| Formula | Symmetry | Case | Theory | Remark | Result |
|---|---|---|---|---|---|
| triclinic In₃AsS₃ | P1 | substitutional germanium impurity at the arsenic site, 1 in 4 | PBEsol | - | calculated HOMO-LUMO gap 0.000 eV |
| monoclinic Tl₂ZrSe₃ | P2₁/m | neutral zirconium-site vacancy, 24-atom cell, from the pure elements | r2SCAN | - | defect formation enthalpy ΔHf 7.00 eV |
| (112̄0)-oriented rhombohedral RbBrF₂ surface | R3̄m | 4.6 Å film | PBEsol | - | surface energy γ 0.12 J/m^2 |
| Ti8N3O2 | C2/m | - | PBEsol | - | V/N 11.2 Å³/atom |
| Ag6GeSO8 | I41/amd | - | r2SCAN0 | - | calculated HOMO-LUMO gap 1.729 eV |
| (100)-oriented orthorhombic MoPt₂ surface | Immm | 6.9 Å film | r2SCAN | - | mean NN distance 2.628 Å; slab thickness d between the centres of the outermost atoms 5.352 Å; smallest interatomic separation 2.535 Å |
| (001)-oriented monoclinic MnSe₂O₅ surface | C2/c | 7.6 Å film | LDA | - | magnetic moment 0.62 μB/atom |
| trigonal Cr₃HfTi₂N₆ | P3m1 | neutral titanium-site vacancy (site 2 of 2), 48-atom cell | r2SCAN | - | density of states within about 0.4 eV of the Fermi energy 0.224 states/eV per atom; DOS spin polarization near EF -20.87 %; total magnetization of the cell 31.19 Bohr magnetons; maximum spin magnetic moment on a single atom 2.502 Bohr magnetons |
| trigonal TaTi₅C₄Si₂ | P3̄m1 | neutral tantalum-site vacancy, 48-atom cell, from the pure elements | r2SCAN+SOC | - | defect formation enthalpy ΔHf 5.70 eV |
| (110)-oriented tetragonal Sr₃CaZn₂ surface | P4mm | 10.9 Å film | SOGGA | doubtful: it includes the strain energy of another functional's geometry | surface energy γ 0.54 J/m^2 |
| Au4Cu3In | C2/m | - | r2SCAN+D3(BJ) | - | density of states within about 0.4 eV of the Fermi energy 0.284 states/eV per atom |
| ZnTiF6 | R-3 | (11-20) surface, 13.3 Å film | HSE06 | - | calculated energy gap 4.08 eV |
| (110)-oriented monoclinic Ac₂Cu₂O₅ surface | C2/m | 7.8 Å film | HSE06 | - | conduction band minimum below the vacuum level 2.21 eV |
| trigonal Cs₂NaMnH₆ | P3̄m1 | - | PBEsol | - | formation energy -0.17 eV per atom |
| Ba₅Sr₂ | - | slab cut parallel to the (112̄0) plane, about 10 Å thick ({110} on the underlying cubic axes) | r2SCAN | - | work function Φ 2.46 eV |
| hexagonal Zr₅Ir₃ | P6₃/mcm | substitutional gold impurity at the iridium site, 16.7% Au | PBEsol | - | density of states within about 0.4 eV of the Fermi energy 0.919 states/eV per atom |
| (101̄1)-oriented trigonal La₂Pd₆Sn surface | P3̄m1 | 3.9 Å film | HSE06 | - | calculated energy gap 0.00 eV |
| (101)-oriented tetragonal Ti₃GaN surface | P4/mbm | 13.5 Å film | LDA | - | calculated energy gap 0.00 eV |
| rhombohedral Ba₂NCl | R3̄m | substitutional sulfur impurity at the chlorine site, 1 in 7 | PBEsol | - | total magnetization of the cell 1 Bohr magnetons; maximum spin magnetic moment on a single atom 0.131 Bohr magnetons |
| (101̄0)-oriented trigonal Cs₃ClBr₂ surface | P3̄m1 | 4.3 Å film | HSE06 | - | calculated direct band gap 4.354 eV |
| TaNb2ReS8 | Imm2 | As substituting for S (site 3 of 4), 1 in 16 | r2SCAN+D3(BJ) | - | a 3.274 Å; length of lattice vector b 24.07 Å; c-axis lattice parameter 5.670 Å; ⟨d⟩ from the doped site to its 3 NNs 2.581 Å; ΔV_atom/V_atom -0.110 % |
| orthorhombic Ni₃Cu | Pmm2 | substitutional cobalt impurity at the nickel site (site 1 of 3), 1 in 24 | PET-OMat-S (machine-learned potential) | - | ΔE_sub 0.14 eV |
| FrAt | Pm-3m | neutral Fr interstitial, 32-atom cell | HSE06 | - | maximum spin magnetic moment on a single atom 0.008 Bohr magnetons |
| tetragonal Nb₈Sn | I4/mmm | - | MACE-MPA-0 (machine-learned potential) | - | elastic stiffness constant C44 28.19 GPa; polycrystalline Poisson's ratio ν (Hill average) 0.401; polycrystalline longitudinal sound velocity 5.021 km/s; polycrystalline transverse sound velocity 2.042 km/s; θD from the mean sound velocity 259.5 K |